compound, case, functional, remark, r(Al_attacked–O_leaving) [Å], separation between the Al under attack and the incoming molecule's Cl [Å], distance between the attacking molecule's chlorine and the transferring hydrogen [Å], O···H distance (leaving atom to transferred atom) [Å]
amorphous Al2SiO5 network, "reaction Al-O + HCl → Al-Cl + H-O of one molecule with one Al-O bond, product, typical 1.81 Å bond, attacked Al [4 O], leaving O [1 Si, 2 Al, 112° and 122° to the bond]", r²SCAN+rVV10, a learned potential made the glass; other bonds change too, 2.78, 2.34, 2.30, 0.99